First-principles data

RuNi in R-3m, +1.6% biaxial strain in the (0001) plane by PET-OMat-S (machine-learned potential) → volume 13 A^3/atom